Simulation summary

We ran HSE06 on CsNbTeO₆ [#46] and found that its heat of formation is -1.9 eV atom⁻¹.
We ran r2SCAN+rVV10 on the GdAu₁₅Se₁₆ (101) surface [#10] (remark: may be polar) and found that its specific surface energy is 0.6 J m⁻².
We ran r2SCAN on the MgPdTeO₆ (10-10) surface [#150] and found that its specific surface energy is 1.5 J m⁻².
When ordered In₀.₅Ga₀.₅Te [#187] is calculated with optB86b-vdW, the net magnetization is 0.0 μB per atom.